Simulation summary

Q: What does an optimally tuned hybrid (PBE-based) give for Zr3SnO8 in P-43m, #215?
A: The tuned short-range exact-exchange mixing parameter is 23.0 % and the WF spread Ω for the orbital used to tune the hybrid is 1.60 Å².